DFT results

AlNbO4 (space group Cmmm) by GGA-PBEsol → transverse elastic wave velocity in the polycrystal 4.920 km s⁻¹, Debye temperature Θ_D from the average sound velocity 749.4 K
Ca4PbSnTe6 (space group C2/m) by DFT-LDA → transverse elastic wave velocity in the polycrystal 2.210 km s⁻¹, Debye temperature Θ_D from the average sound velocity 233.0 K
AgBr3I3Sr (space group P1) by GGA-PBEsol → transverse elastic wave velocity in the polycrystal 1.012 km s⁻¹, Debye temperature Θ_D from the average sound velocity 98.68 K
Se4SnSr3 (space group Pm-3m) by DFT-LDA → transverse elastic wave velocity in the polycrystal 2.374 km s⁻¹, Debye temperature Θ_D from the average sound velocity 258.1 K